Simulation summary

formula & system & method & remark & lower limit of the base-10 logarithm of the rate of uptake on TiSi$_{2}$(001) relative to that on SiO$_{2}$ at 150 °C & lower limit of the base-10 logarithm of the rate of uptake on TiSi$_{2}$(001) relative to that on SiO$_{2}$ at 250 °C & lower limit of the base-10 logarithm of the rate of uptake on TiSi$_{2}$(001) relative to that on SiO$_{2}$ at 350 °C & upper bound on log10(r_TiSi$_{2}$(001)/r_SiO$_{2}$) at 150 °C & upper bound on log10(r_TiSi$_{2}$(001)/r_SiO$_{2}$) at 250 °C & upper bound on log10(r_TiSi$_{2}$(001)/r_SiO$_{2}$) at 350 °C \\
\hline
bare C54-TiSi2(001) versus amorphous SiO2 with 4.1 OH per nm² & initial uptake of tricarbonyl(1,3-cyclohexadiene)ruthenium with no inhibitor, precursor at 10 Pa & transition-state theory on optB88-vdW//r²SCAN+rVV10 (no better than guessing on published processes) & r2SCAN+rVV10 missed its lab check on sticking probabilities; first steps on ideal surfaces, not a film's selectivity; one patch of a glass that a learned potential made; the limits are for a further step that takes 1 s or no time; the slab has a lower form; this approach missed its lab check on selectivity; uptake on SiO2 may be too low; uptake on TiSi2(001) may be too high & 1.5 & 2.3 & 2.8 & 10.0 & 10.7 & 9.7 \\